DFT results

PBEsol run on AuTe2I [Pmma], +1.2% biaxial strain in the (001) plane finished: strain-induced change in total energy = 1.699 meV atom⁻¹, mean in-plane stress σ_∥ (positive = tensile) = 0.756 GPa
MACE-MPA-0 (machine-learned potential) run on Pt4MgLi [P-6], +2.4% biaxial strain in the (0001) plane finished: strain-induced change in total energy = 14.98 meV atom⁻¹, mean in-plane stress σ_∥ (positive = tensile) = 6.118 GPa
MACE-MPA-0 (machine-learned potential) run on GeSiO4 [C2221], +3% biaxial strain in the (001) plane, other dimensions held finished: strain-induced change in total energy = 5.155 meV atom⁻¹, mean in-plane stress σ_∥ (positive = tensile) = 1.738 GPa
PBE run on Ti3SrBa2O9 [P3m1], +0.75% biaxial strain in the (001) plane (remark: doubtful: the cells may differ in a second way, such as a distortion that only some of them made, so their differences needn't come from the stated change) finished: strain-induced change in total energy = 0.731 meV atom⁻¹, mean in-plane stress σ_∥ (positive = tensile) = 1.836 GPa